Computed values

LiNbO3-type MgTiO3 in R3c, temperature: 600
functional: Boltzmann equation in PET-MAD, on a structure that the potential relaxed and DFT didn't
relative coherence contribution to the lattice thermal conductivity at 600 K (BTE, machine-learned potential): 14 %
4ph share of the total scattering rate of heat-carrying phonons at 600 K (phonon BTE with an ML potential): 8 %
cutoff MFP giving half of the total lattice thermal conductivity at 600 K by the BTE with a machine-learned force field: 9.9 nm

trigonal CaBe₂V₂O₈ in No. 147, temperature: 600
functional: Boltzmann equation in PET-MAD, on a structure that the potential relaxed and DFT didn't
relative coherence contribution to the lattice thermal conductivity at 600 K (BTE, machine-learned potential): 11 %
4ph share of the total scattering rate of heat-carrying phonons at 600 K (phonon BTE with an ML potential): 12 %
cutoff MFP giving half of the total lattice thermal conductivity at 600 K by the BTE with a machine-learned force field: 10.6 nm

alpha-NbO(PO₄), temperature: 600
functional: Boltzmann equation in PET-MAD, on a structure that the potential relaxed and DFT didn't
relative coherence contribution to the lattice thermal conductivity at 600 K (BTE, machine-learned potential): 11 %
4ph share of the total scattering rate of heat-carrying phonons at 600 K (phonon BTE with an ML potential): 24 %
cutoff MFP giving half of the total lattice thermal conductivity at 600 K by the BTE with a machine-learned force field: 5.9 nm